We ran HSE06 on Al4SrBaO8 (space group P-31m, trigonal) and found that its calculated smallest direct gap is 6.205 eV.